YbIn2Te3 in No. 139 was studied in r²SCAN, where its volume equals 31.3 Å³ per atom.